First-principles data

Within HSE06 on r²SCAN geometries, a Ga atom (bonded to 6 O; to 5 O without the defect; 3.51 Å from the defect) at interstitial H (charge -1; as H on metal; nearest metals Ga at 1.6 Å, Zn at 1.7 Å, Ga at 3.1 Å, Ga at 3.1 Å and Ga at 3.1 Å) in low-density a-InGaZnO4 (ρ = 5.53 g/cm³) (remark: such values missed their lab check; a learned potential made the glass; usually not the lowest form at this charge; the sign means little, as η is near 1) is found to have a ⁷¹Ga quadrupolar coupling constant C_Q of -18.6 MHz.